Calculated properties

formula; space group; case; functional; result
tetragonal CdAs₄; No. 92; -; r2SCAN+rVV10; "ρ 5.67 g/cm³; energy above the convex hull of competing phases -1 meV per atom; cohesive energy of the solid 2.79 eV per atom"
tetragonal RaTlO₃; No. 140; -; r2SCAN, at 300 K with vibrations; phonon-corrected volume V at room temperature from the r2SCAN meta-GGA 16.69 Å^3/atom
monoclinic BiNa₂SbSe₄; No. 11; (011) surface plane; r²SCAN; specific surface energy 0.30 J/m2
NaCl-type RbH; -; -; r²SCAN; theoretical E_P at the smallest direct gap 2.21 eV
monoclinic TiMnGdNaO₆; No. 7; -; r²SCAN; "site magnetic moment (max.) 6.86 Bohr magnetons; magnetization 0.00 T; magnetic energy difference ΔE = E_other − E_FM (lowest-energy other order) -10 meV per magnetic atom"
AgTe2; Pa-3; (210) surface; r2SCAN+rVV10; work function Φ 5.07 eV
tetragonal ThNd₉; No. 83; -; r2SCAN+rVV10; "ρ 7.37 g/cm³; energy above the convex hull of competing phases 26 meV per atom; DOS at the Fermi level 1.31 per eV per atom"
orthorhombic Ti₆FeSbO₁₆; No. 47; -; PBEsol+U, on the structure from r2SCAN+U, of the electrons alone, at long wavelengths; "double refraction 0.231; refr. index 2.708"
rhombohedral InLu₃O₆; No. 148; (0001) surface plane; r²SCAN; specific surface energy 1.54 J/m2
tetragonal NbBO₄; No. 88; -; r2SCAN with the gap of HSE06, with independent particles; "max. principal optical refractive index extrapolated to zero photon energy 2.40; Wemple–DiDomenico oscillator energy 7.5 eV"
In3O4; Fd-3m; (310) surface; r2SCAN+rVV10; specific surface energy 0.74 J/m2
tetragonal Cu₂LiS₂; No. 122; -; r2SCAN, for the best-conducting or the mean polarisation; first plasmon energy E_p (best-conducting or mean polarisation) 1.84 eV